First-principles data

At the optB88-vdW//rev-vdW-DF2 level, the reaction cyclo[C(CCH)CCHCHCHCH]* → cyclo[C(C)CCHCHCHCH]* + CH* on Mo(110) precovered with 10.7 O per nm² (slab cell with a surface area of 1.12 nm²) (remark: not checked against measurements; the layer rearranges into a higher form than its reference, and a lower one may exist; the layer has a lower arrangement that the search missed) shows a reaction energy (each species adsorbed separately) of -0.07 eV.

According to r²SCAN+rVV10, the reaction Ru(CO)3(tmm·H)* + H2 → Ru(CO)2(tmm·H)(H2)* + CO on β-Si3N4(0001) with 6.0 OH and 6.0 NH per nm², carrying the product of O-H* + Ru(tmm)(CO)3 → O-Ru(CO)3(tmm·H)* (in-plane cell area 1.50 nm²) (remark: not checked against measurements; the slab has a lower form) has a reaction energy (from the separated reactants to the adsorbed products) of 0.71 eV, a reaction energy (from the separated reactants to the separated products) of 0.87 eV and a desorption energy of the gaseous product of 0.16 eV.